First-principles data

gaseous InCl2(OSiMe3), name: dichloro(trimethylsiloxo)indium by ωB97X-D3(BJ) => net atomic charge of indium in the Hirshfeld scheme 0.73 e, q_Hirshfeld per Cl atom -0.23 e, Hirshfeld charge on the trimethylsiloxo ligand -0.27 e